| Compound | System | Functional | Vertical displacement of MoS at 13.99 fs [angstrom] | Vertical displacement of MoS at 27.81 fs [angstrom] | Vertical displacement of MoS at 42.6 fs [angstrom] | Vertical displacement of MoS at 59.45 fs [angstrom] | Vertical displacement of MoS at 79.73 fs [angstrom] | Vertical displacement of MoS at 105.84 fs [angstrom] |
|---|---|---|---|---|---|---|---|---|
| (110) surface of molybdenum, initially bare, with 4.8 sulfur atoms added per square nanometer | recoil ejection of MoS from the surface, MoS incl. shared ligands, outward surface-normal recoil of 11.47 eV (one trajectory), 10 Mo-Mo, 1 Mo-S, 2 S-Mo surface bonds, Mo 1.74 Å below the top atom, 0.84 nm² cell, 0 K | r2SCAN molecular dynamics | 0.560 | 1.06 | 1.54 | 2.02 | 2.53 | 3.08 |